Calculated properties

A Cr(Ta) center in WC-type TaN (sublattice concentration 1/18) was studied in HSE (remark: doubtful: the cell isn't fully relaxed), where its mean density of states in a window of roughly ±0.4 eV centred on EF equals 0.077 states/eV per atom.

Within HSE, a P(Ge) center (site 2 of 5) in Ge7C [Pmm2, #25] (x_P = 14.3%) is found to have a mean density of states in a window of roughly ±0.4 eV centred on EF of 0.168 states/eV per atom.

Within rVV10, a Sb(Te) center (site 4 of 4) in HfZr3Se4Te4 [Cm, #8] (x_Sb = 6.25%) is found to have a mean density of states in a window of roughly ±0.4 eV centred on EF of 0.282 states/eV per atom.

CaZn3Ga [I4mm, #107] was studied in HISS, where its mean density of states in a window of roughly ±0.4 eV centred on EF equals 0.325 states/eV per atom.

Within GGA-PBEsol, Fe substituting for Co (site 1 of 4) in V2MnCo9 [P4/mmm] (11.1% Fe) (remark: doubtful) is found to have a mean density of states in a window of roughly ±0.4 eV centred on EF of 1.113 states/eV per atom, a near-EF spin polarization of -18.01 %, a M_tot per cell of 0.175 Bohr magnetons and a maximum site-projected spin moment of 1.898 Bohr magnetons.

Within GGA-PBEsol, MgTi2Rh3 [P4/mmm] is found to have a mean density of states in a window of roughly ±0.4 eV centred on EF of 0.765 states/eV per atom.

Within HSE, a Hg(In) center in Ca2Au3InAl4 [P-4m2, #115] (sublattice concentration 1/4) is found to have a mean density of states in a window of roughly ±0.4 eV centred on EF of 0.348 states/eV per atom.

A Zr(Ca) center in Ca2RhAgN [P4/mmm, #123] (sublattice concentration 1/12) was studied in GGA-PBEsol, where its mean density of states in a window of roughly ±0.4 eV centred on EF equals 0.403 states/eV per atom.